First-principles data

- Hf$_2$Si [I4/mcm], under uniaxial strain of +3% in the [100] direction, other dimensions fixed: PET-OMat-S (machine-learned potential) total energy per atom referenced to zero strain 11.66 meV atom⁻¹, axial stress under uniaxial loading (tensile positive) 6.619 GPa
- Mg$_4$HgPbSe$_4$Te$_2$ [Cm], ε$_{biax}$ = +3% in the (010) plane, all other strains zero: r²SCAN average electron effective mass 0.27 m0